First-principles data

When Cu3VSeS3 (space group R3m) (at 600 K) is calculated with DFT (r2SCAN), the lattice thermal conductivity κL in the a direction is 3.8 W/mK, the lattice thermal conductivity κl in the b direction is 3.8 W/mK and the phonon thermal conductivity parallel to c is 4.2 W/mK.